When chalcopyrite FeAgSe2 (I-42d, No. 122) is calculated with MS2 (remark: in its own antiferromagnetic order), the net magnetic moment μ is 0.00 Bohr magnetons per atom.
We ran B3LYP on wurtzite MgTe (P63mc, No. 186) (lattice parameters and atomic positions from r2SCAN+rVV10) and found that its theoretical E_gap is 3.80 eV. Experiment gives MgTe (P63mc) a band gap of 3.49 eV (β, wurtzite, direct).